DFT results

Within PBEsol, the (0 0 1) facet of cristobalite-type germanium dioxide (space group P4$_{1}$2$_{1}$2) (18.0 Å thick) is found to have an ionization energy of 8.07 eV. body-centered cubic tantalum was studied in PBEsol, where its density of states within about 0.2 eV of the Fermi level equals 1.308 states/eV per atom and its mean Fermi velocity equals 6.102 10⁵ m/s. Within LDA, a neutral C-on-Si antisite (site 3 of 4) in TaSi4C5 (space group P3m1) (40-atom cell, from the pure elements) (remark: doubtful: it includes the strain energy of another functional's geometry) is found to have a formation energy of 4.07 eV. ordered NaBiSe$_{1.5}$S$_{0.5}$ (space group Imm2) was studied in LDA, where its volume equals 24.4 Å³ per atom. Within rev-vdW-DF2, an ultrathin sheet of ScGe$_{2}$SbSe$_{5}$ (space group P3m1) (1-layer) is found to have an electron effective mass of 0.68 electron masses. A (001) film of Mo (about 11 Å thick) was studied in r2SCAN, where its density of states within about 0.2 eV of the Fermi level equals 0.888 states/eV per atom. Within PBE+D3(BJ), Sb on the S site (site 5 of 6) in ordered W$_{0.5}$Mo$_{0.5}$S$_{1.5}$Se$_{0.5}$ (space group Cm) (16.7% Sb doping) (remark: doubtful) is found to have a net spin moment of the cell of 0.147 μB and a largest spin moment on one atom of 0.050 μB. Within r2SCAN, Cu$_{3}$TaSe$_{3}$S (space group R3m) is found to have a volume of 22.2 Å³ per atom. Experimentally, undoped Si (cubic, Fd-3m) has a band gap of 1.11 eV. Substitutional Ga in silicon (1 of 54 replaced) was studied in PBE, where its computed widest gap near the Fermi level equals 0.512 eV and its computed gap between filled and empty levels equals 0.000 eV. The (0 1 0) facet of Ti$_{2}$CSi (space group Pmc2$_{1}$) (14.1 Å thick) was studied in r2SCAN, where its density of states within about 0.2 eV of the Fermi level equals 0.469 states/eV per atom. Within PBE, the (11$\bar{2}$0) facet of AuSbTe$_{2}$ (space group R3m) (4.1 Å thick) is found to have a surface energy of 0.22 J/m². In on the Si site (6-fold site) in spinel silicon nitride (1 of 12 replaced) was studied in r2SCAN (remark: doubtful: it includes the strain energy of another functional's geometry), where its substitution energy equals 6.80 eV.